Experiment gives ZnS (phase not stated) a refractive index of 2.4 (Ag-activated). Experiment gives ZnS (wurtzite, P63mc) a size of the birefringence of 0.004 (single crystal, at 1400 nm). Experiment gives ZnS (zincblende, F-43m) an electronic permittivity of 5.
Q: What does r²SCAN shifted to the HSE06 gap give for 15R-zinc sulfide?
A: The refractive index n (λ → ∞) is 2.28, the high-frequency relative permittivity is 5.20, the refractive index at 589 nm is 2.37, the optical birefringence (λ → ∞) is 0.014, the optical birefringence at 589 nm is 0.016 and the Abbe number (ν_d) is 20.

Q: What does r²SCAN+rVV10 shifted to the HSE06 gap give for CrPaTe4 (#12)?
A: The refractive index n (λ → ∞) is 3.38, the high-frequency relative permittivity is 11.4, the refractive index at 589 nm is 4.00, the optical birefringence (λ → ∞) is 0.557, the optical birefringence at 589 nm is 0.898 and the direct absorption onset at α = 1 μm⁻¹ is 1.47 eV.